Calculated properties

Calculations on ZrVSe<sub>4</sub> [Pc, monoclinic] (-3.6% equibiaxial strain in (001)) with LDA yield a DOS within ~0.4 eV of E<sub>F</sub> of 0.387 states/eV per atom, a spin polarization P close to the Fermi level of 62.04 % and a maximum spin magnetic moment on a single atom of 1.459 μ_B.
Calculations on Mn<sub>3</sub>Co<sub>2</sub>Ni<sub>7</sub> [P2/m, monoclinic] (+1.6% equibiaxial strain in (001)) with AM05 yield a DOS within ~0.4 eV of E<sub>F</sub> of 1.364 states/eV per atom, a spin polarization P close to the Fermi level of 10.49 % and a maximum spin magnetic moment on a single atom of 2.904 μ_B.
Calculations on TaCo4Al [P-3m1] (spins ferromagnetic) with PBE yield a DOS within ~0.4 eV of E<sub>F</sub> of 1.249 states/eV per atom, a spin polarization P close to the Fermi level of -17.27 % and a maximum spin magnetic moment on a single atom of 1.001 μ_B.
In experiments on V2O3 (monoclinic, C2/c), the ordered moment is 1.2 μB (for V, low-temperature insulating phase). Calculations on V<sub>2</sub>O<sub>3</sub> [Pnma, orthorhombic] with TPSS yield a DOS within ~0.4 eV of E<sub>F</sub> of 0.530 states/eV per atom, a spin polarization P close to the Fermi level of 65.45 % and a maximum spin magnetic moment on a single atom of 1.668 μ_B.
With PBEsol, we obtain for HfZr<sub>3</sub>V<sub>2</sub>N<sub>6</sub> [P-3m1, trigonal] (remark: doubtful) a DOS within ~0.4 eV of E<sub>F</sub> of 0.627 states/eV per atom.
Calculations on Nb<sub>3</sub>Ru<sub>2</sub>Al<sub>7</sub> [Fmmm, orthorhombic] with PBEsol yield a DOS within ~0.4 eV of E<sub>F</sub> of 0.693 states/eV per atom.
Calculations on AgMnO<sub>2</sub> [P6<sub>3</sub>/mmc, hexagonal] with PBE (remark: not the ground state) yield a DOS within ~0.4 eV of E<sub>F</sub> of 0.449 states/eV per atom, a spin polarization P close to the Fermi level of 74.20 % and a maximum spin magnetic moment on a single atom of 3.688 μ_B.
Calculations on La<sub>5</sub>Ge<sub>3</sub> [P6<sub>3</sub>/mcm, hexagonal] with PBEsol yield a DOS within ~0.4 eV of E<sub>F</sub> of 1.034 states/eV per atom.
With PBE, we obtain for K<sub>3</sub>NaCu<sub>4</sub>Mo<sub>4</sub>N<sub>8</sub> [I-4m2, tetragonal] (at p = 3 GPa) a DOS within ~0.4 eV of E<sub>F</sub> of 0.545 states/eV per atom.
Calculations on ZnMnTe2 [Pmmm] (on the lattice of CdMnTe2) with PBE yield a DOS within ~0.4 eV of E<sub>F</sub> of 0.284 states/eV per atom and a maximum spin magnetic moment on a single atom of 4.085 μ_B.
Calculations on NiCr<sub>2</sub>Se<sub>4</sub> [Fd-3m, cubic] with PBEsol (remark: doubtful) yield a DOS within ~0.4 eV of E<sub>F</sub> of 0.546 states/eV per atom, a spin polarization P close to the Fermi level of 57.44 % and a maximum spin magnetic moment on a single atom of 2.788 μ_B.
Calculations on WV6N7 [R-3] with MS2 yield a DOS within ~0.4 eV of E<sub>F</sub> of 0.653 states/eV per atom.
With LDA, we obtain for ordered Hf<sub>0.5</sub>Zr<sub>0.5</sub>As<sub>2</sub> [Pmn2<sub>1</sub>, orthorhombic] (-3% equibiaxial strain in (100)) a DOS within ~0.4 eV of E<sub>F</sub> of 0.178 states/eV per atom, an E<sub>strain</sub> of 26.68 meV per atom and a mean biaxial stress (tension positive) of -7.889 GPa.
Calculations on Ga2NP [Cm] (-1% uniaxial strain along [100]) with PBEsol yield a DOS within ~0.4 eV of E<sub>F</sub> of 0.019 states/eV per atom, an E<sub>strain</sub> of 0.844 meV per atom and a uniaxial stress σ (positive in tension) of -1.743 GPa.
Calculations on Cs<sub>2</sub>PbTe<sub>3</sub> [Cmcm, orthorhombic] with PBE yield a DOS within ~0.4 eV of E<sub>F</sub> of 0.331 states/eV per atom.
Calculations on WTiO4 [P-421m] (+3% biaxial strain in the (001) plane) with PBE (remark: doubtful: the average over energy may be far from the value at the Fermi level itself, and can even change the other way) yield a DOS within ~0.4 eV of E<sub>F</sub> of 0.438 states/eV per atom.
Calculations on MnVNP [Cc] (+1.6% biaxial strain in the (001) plane, other dimensions held) with PBEsol (remark: doubtful: the average over energy may be far from the value at the Fermi level itself, and can even change the other way) yield a DOS within ~0.4 eV of E<sub>F</sub> of 0.813 states/eV per atom.
With PBEsol, we obtain for MnFe2Co3Ni6 [Pmm2] (on the lattice of MnFe2Pt3Ni6) a DOS within ~0.4 eV of E<sub>F</sub> of 0.992 states/eV per atom, a spin polarization P close to the Fermi level of -47.70 % and a maximum spin magnetic moment on a single atom of 3.289 μ_B.
Calculations on Fe3Co5Pt8 [Amm2] with r2SCAN yield a DOS within ~0.4 eV of E<sub>F</sub> of 0.695 states/eV per atom, a spin polarization P close to the Fermi level of -57.47 % and a maximum spin magnetic moment on a single atom of 3.289 μ_B.
Calculations on Ta<sub>2</sub>Mo<sub>4</sub>CN<sub>5</sub> [P3m1, trigonal] (+2% equibiaxial strain in (0001)) with PBEsol yield a DOS within ~0.4 eV of E<sub>F</sub> of 0.414 states/eV per atom.
With PBEsol, we obtain for orthorhombic Co<sub>2</sub>Si a DOS within ~0.4 eV of E<sub>F</sub> of 0.966 states/eV per atom, a spin polarization P close to the Fermi level of -5.13 % and a maximum spin magnetic moment on a single atom of 0.297 μ_B.
Calculations on OsSe<sub>2</sub> [Pa-3, cubic] ((001)-plane biaxial strain: -3.6%, cell clamped out of plane) with r2SCAN yield a DOS within ~0.4 eV of E<sub>F</sub> of 0.057 states/eV per atom.
Calculations on W<sub>3</sub>NbS<sub>8</sub> [P-6m2, hexagonal] with PBE+D3(BJ) yield a DOS within ~0.4 eV of E<sub>F</sub> of 0.187 states/eV per atom.
Calculations on MgMn<sub>4</sub>S<sub>6</sub> [R-3, rhombohedral] (-3.6% equibiaxial strain in (0001)) with PBEsol yield a DOS within ~0.4 eV of E<sub>F</sub> of 0.593 states/eV per atom, a spin polarization P close to the Fermi level of 0.31 %, a maximum spin magnetic moment on a single atom of 2.683 μ_B, an E<sub>strain</sub> of 14.74 meV per atom and a mean biaxial stress (tension positive) of -4.423 GPa.
With r2SCAN, we obtain for TiVSi4 [P2/c] a DOS within ~0.4 eV of E<sub>F</sub> of 0.359 states/eV per atom.
With r2SCAN+rVV10, we obtain for V<sub>2</sub>WMoS<sub>8</sub> [Pmm2, orthorhombic] (+1.5% equibiaxial strain in (010)) (remark: doubtful) a DOS within ~0.4 eV of E<sub>F</sub> of 0.429 states/eV per atom.
Calculations on Ru<sub>4</sub>PdNi<sub>3</sub>Si<sub>4</sub> [Pm, monoclinic] (ε_[010] = -0.5%, uniaxial) with LAK yield a DOS within ~0.4 eV of E<sub>F</sub> of 0.647 states/eV per atom.
With PBE, we obtain for ZrTaNb<sub>4</sub>N<sub>6</sub> [P3m1, trigonal] a DOS within ~0.4 eV of E<sub>F</sub> of 0.451 states/eV per atom.
With PBE, we obtain for Au<sub>2</sub>CuSn<sub>3</sub> [C2/m, monoclinic] ((001)-plane biaxial strain: +1.5%, cell clamped out of plane) a DOS within ~0.4 eV of E<sub>F</sub> of 0.395 states/eV per atom, an E<sub>strain</sub> of 4.425 meV per atom and a mean biaxial stress (tension positive) of 2.262 GPa.
With r2SCAN, we obtain for ZrTi<sub>2</sub>Mo<sub>3</sub>N<sub>6</sub> [P3m1, trigonal] a DOS within ~0.4 eV of E<sub>F</sub> of 0.494 states/eV per atom.
Calculations on Ru<sub>7</sub>B<sub>3</sub> [P6<sub>3</sub>mc, hexagonal] (-1% equibiaxial strain in (10-10)) with PBEsol yield a DOS within ~0.4 eV of E<sub>F</sub> of 0.840 states/eV per atom, an E<sub>strain</sub> of 3.655 meV per atom and a mean biaxial stress (tension positive) of -5.133 GPa.
Calculations on MgFeO2 [Pmmm] (+0.5% biaxial strain in the (001) plane) with PBE (remark: doubtful) yield a DOS within ~0.4 eV of E<sub>F</sub> of 0.644 states/eV per atom.